First-principles data

Compound  Space group  Functional  Result
Nb<sub>5</sub>B<sub>6</sub>  Cmmm  DFT (r2SCAN)  intensity reflection coefficient at 450 nm 47 %; intensity reflection coefficient at 550 nm 51 %; intensity reflection coefficient at 633 nm 53 %; intensity reflection coefficient at 650 nm 54 %
ZrNbNiSi<sub>2</sub>  C2/m  DFT (r2SCAN)  3p orbital population per Si atom (occupied states) 2.9; Si 3p-band center vs. E<sub>F</sub> (occupied states) -3.81 eV
La<sub>2</sub>Pd<sub>3</sub>P<sub>4</sub>  P-4m2  DFT (r2SCAN)  mean Bader basin volume V<sub>Bader</sub> of La 20.5 Å³; mean Bader basin volume V<sub>Bader</sub> of Pd 17.6 Å³; mean Bader basin volume V<sub>Bader</sub> of P 19.2 Å³
KOsTeO6  P312  DFT (r2SCAN)  calculated minimum direct energy gap 0.90 eV; calculated SOC-corrected band gap 0.76 eV
Zr<sub>5</sub>Pb<sub>3</sub>P  P6<sub>3</sub>/mcm  DFT (r2SCAN)  bare plasma frequency ω<sub>pl</sub> 2.50 eV; √⟨v_F²⟩ 3.25 ×10⁵ m/s; λ × ρ<sub>0</sub> 26.8 ×10⁻¹⁶ Ω m²; plasma frequency along the direction where it is lowest 2.20 eV; ω<sub>p</sub>,max 3.02 eV; ρλ product along the best axis 19.0 ×10⁻¹⁶ Ω m²
BaLa<sub>2</sub>Ge<sub>2</sub>S<sub>8</sub>  Cc  r2SCAN+rVV10  average QTAIM charge of Ba 1.54 e; average QTAIM charge of La 1.98 e; average QTAIM charge of Ge 1.40 e; average QTAIM charge of S -1.04 e
NaInGa<sub>2</sub>Br<sub>8</sub>  P-3  r2SCAN+rVV10 shifted to the HSE06 gap  index of refraction at 589 nm for light polarized perpendicular to the c-axis 1.96; RI at 589 nm (along c) 1.94
Ni<sub>5</sub>SnAs  P4/mmm  DFT (r2SCAN)  CIE 1976 lightness 80; colour parameter a* -1; colour coordinate b* 12; C* value in CIELAB color space 12